Calculated properties

We ran PBEsol+DMFT on B20 FeSi and found that its largest lasting moment of a d shell in the paramagnet is 0.288 μB and its largest instantaneous moment of a d shell is 1.604 μB. We ran DD-RSH-CAM on the S_F defect (site 3 of 3) in SrGaF₅ [C2/c] (sublattice concentration 1/20) and found that its computed gap between filled and empty levels is 5.983 eV, its net spin moment of the cell is 1 μB and its largest spin moment on one atom is 0.649 μB. When a (010)-oriented Rb₂SrSn₂Se₄ surface [C2/m] (t_film = 6.3 Å) is calculated with HSE06, the mean distance to the nearest neighbour is 2.794 Å, the distance between the film's outermost nuclei is 4.236 Å and the shortest distance between two atoms is 2.457 Å. When the (010) surface of NdB3O6 [C2/c] (8.0 Å film) is calculated with PBEsol, the mean distance to the nearest neighbour is 1.424 Å, the distance between the film's outermost nuclei is 11.44 Å and the shortest distance between two atoms is 1.241 Å.